{"compound": "amorphous In-Zn mixed oxide with a molar In-to-Zn ratio of 5:1", "system": "O atom (bonded to 3 In and 1 Zn; 2.91 Å from the defect) at an O vacancy (charge +2; the missing O was bonded to 3 In; nearest metals In at 2.3 Å, In at 2.5 Å, In at 3.0 Å, In at 3.6 Å and In at 3.7 Å)", "method": "DFT-r2SCAN", "remark": "not checked against measurements; a learned potential made the glass; includes a lasting rearrangement of the glass; without the cell's charged background, about 0.2 eV higher per unit of positive charge; with the core hole its sign may differ", "O 1s binding energy shift without final-state effects, relative to the O average in the defect-free film [eV]": -0.16, "initial-state O 1s core-level shift (CLS) from the same atom's binding energy in the pristine structure [eV]": 0.09}
{"compound": "SiO2 on the polar faces of 4H-SiC", "system": "O vacancy with added 2 H (charge 0; 1.0 Å into the amorphous SiO2 from the interface at the Si face (0001) of 4H-SiC; nearest its centre are H at 0.9 Å, H at 1.0 Å and Si at 1.7 Å) in a stack", "method": "PBEsol on HSE06 geometries", "remark": "atoms' shifts narrowly missed their lab check; one small model of the interface", "initial-state O 1s BE shift due to the defect for the atom with the lower of 2 distinct values 3.1 Å from its center [eV]": -0.15, "defect-induced initial-state O 1s binding-energy shift averaged over 2 atoms 3.1 Å from the defect center (higher-valued of 2 site types at that distance) [eV]": 0.04, "initial-state C 1s binding energy shift due to the defect, for a single atom 3.2 Å from the defect centre [eV]": -0.26, "mean initial-state Si 2p core-electron binding energy shift (ΔCEBE) induced by the defect on 2 atoms lying 3.3 Å from its centre [eV]": 0.08, "initial-state O 1s binding energy shift due to the defect, for a single atom 3.4 Å from the defect centre [eV]": -0.04, "mean initial-state O 1s core-electron binding energy shift (ΔCEBE) induced by the defect on 2 atoms lying 3.5 Å from its centre [eV]": 0.03}
{"compound": "distorted form of the adsorbate-free c-TaN(100) surface", "system": "Al atom (bonded to O and 2 C, and to N of the surface) of intact adsorbed AlMe2(OiPr), at a coverage of 0.65/nm²", "method": "r2SCAN+rVV10", "remark": "the thin slab distorts; the surface is metastable, as it has a lower form", "bond length d(Al-O) [Å]": 1.82, "Al-C bond length (min) [Å]": 1.95, "longest Al–C bond [Å]": 2.02, "interatomic distance of the Al-N bond (adsorbate to substrate) [Å]": 1.87, "height above the topmost non-hydrogen atom of the adsorbate-free surface [Å]": 2.0}
{"compound": "vitreous La2O3", "system": "reaction La-O + HCl → La-Cl + H-O of one molecule with one La-O bond, at one 2.82 Å bond picked as typical, with the attacked La bonded to 6 O, and the leaving O to 5 La at angles of 81°, 85°, 93° and 175° to the bond", "method": "r2SCAN+rVV10", "remark": "a learned potential made the glass; the molecule falls apart with no barrier; the attacked bond doesn't fully break", "calculated zone-center band gap of the reacted supercell [eV]": 3.87}
{"compound": "first transition state for cleavage of the Sn–O bond in the SnO cluster model Sn(OH)-OSnOH by HF2⁻ in aqueous solution", "system": "3 further explicit waters, etchant at 1 mol/L, a path on which the metal first binds the new group; at this point: Sn-F forms and H transfer", "method": "B3LYP-D4/C-PCM", "Sn–O distance to the leaving group [Å]": 2.179, "magnitude of the unstable-mode frequency [cm-1]": 726, "forming Sn–F bond distance [Å]": 2.317, "attack angle relative to the bond to the leaving group [degrees]": 83}
{"compound": "the first transition state in the aqueous cleavage of the Si-O bond of Si(CH3)(OH)2-OSiH3 (a cluster model of a low-k organosilicate) by OH⁻", "system": "no further explicit waters, etchant at 1 mol/L, associative path; at this point: Si-O forms", "method": "B3LYP-D4/C-PCM", "Si–O distance to the leaving group [Å]": 1.684, "magnitude of the unstable-mode frequency [cm-1]": 183, "forming Si–O bond distance [Å]": 2.408, "attack angle relative to the bond to the leaving group [degrees]": 171}
{"compound": "reaction Mo(N(CH3)2)* → Mo(CH3NCH2)* + H* on Mo/Si-terminated tetragonal MoSi2(110)", "method": "r2SCAN+rVV10//rev-vdW-DF2", "remark": "the same calculation in rev-vdW-DF2 missed its lab check; the barrier may be too low, as DFT didn't follow the whole path", "activation energy from the adsorbed reactant [eV]": 0.59}
{"compound": "corundum (aluminium oxide)", "system": "Ge–Ge complex (Ge(Al)–Ge(Al)), lowest formation energy configuration for each q", "method": "DFT-HSE06", "remark": "the pair may not be bound; not checked against measurements", "minimum principal component of the elastic dipole tensor, charge state -2, Fermi level at the valence band maximum (positive for expansion) [eV]": 16.7, "median eigenvalue of Pij for q = -2 and EF = Ev (positive = lattice expansion) [eV]": 51.1, "largest principal elastic dipole component, q = -2, Fermi level referenced to and set at the VBM (positive sign for lattice dilation) [eV]": 54.9}